Computed values

compound & symmetry & system & theory & result \\
\hline
MoPH(11$\bar{2}$0) & P$\bar{6}$m2 & slab thickness = 9.1 Å & DFT (PBE) & density of states N(E) averaged over approximately E$_F$ ± 0.2 eV 0.403 states/eV per atom \\
ordered In$_{0.5}$Al$_{0.5}$As & P$\bar{3}$m1 & - & DFT (PBEsol) & density of states N(E) averaged over approximately E$_F$ ± 0.2 eV 0.378 states/eV per atom; average Fermi velocity 6.646 10⁵ m/s \\
Re2Cr & P-3m1 & - & DFT (PBE) & density of states N(E) averaged over approximately E$_F$ ± 0.2 eV 1.105 states/eV per atom \\
CoNiB$_2$(100) & Pmn2$_1$ & slab thickness = 7.4 Å & DFT (LDA) & density of states N(E) averaged over approximately E$_F$ ± 0.2 eV 0.621 states/eV per atom \\